Calculated properties

- Pd2Al intermetallic (space group #62): PBE average volume per atom 15 Å³/atom
- RaMnO(BO3) (space group #62): r2SCAN+U+rVV10 ΔEf -2.7 eV atom⁻¹